When Ge_Ga near the a-HfO2/a-InGaZnO4 interface (2.9 Å into the amorphous InGaZnO4 from interface 1) is calculated with HSE06 (remark: one site in one model; shallow levels aren't counted), the q for E_VBM ≤ E_F ≤ E_CBM in a-InGaZnO4 is 1 e.